| formula | system | functional | result |
|---|---|---|---|
| gas-phase formation of AlI$_{3}$ and C$_{2}$H$_{6}$ from Al(C$_{2}$H$_{5}$)I$_{2}$ and HI by protonolysis | - | ωB97X-D3(BJ) | distance between the newly bonded Al and I atoms in the first product 2.43 Å; Mayer bond order between the newly bonded Al and I atoms in the first product 1.29; Al Hirshfeld charge (first product) 0.35 e; newly formed H–C bond distance in product 2 1.10 Å; second-product Mayer bond order for the newly created H–C bond 0.98 |
| transition state of the gas-phase ligand exchange TaI5 + Al(N(CH3)2)3 → Ta(N(CH3)2)I4 + Al(N(CH3)2)2I | spin multiplicity 1, reaction step 2/2 | ωB97X-D3(BJ) | Al-I internuclear distance for the bond formed in going from reactants to products 2.49 Å; Al-I Mayer bond order (bond formed by the reaction) 0.93 |